First-principles data

- BaAg2Sn2 (I4/mmm), +1.5% biaxial strain in the (100) plane, other dimensions held: GGA-PBEsol (remark: without LO-TO splitting) top zone-centre optical mode 145 cm^-1
- monoclinic C3GeSi2SnTa (Cm): GGA-PBEsol volume per atom 15 A^3/atom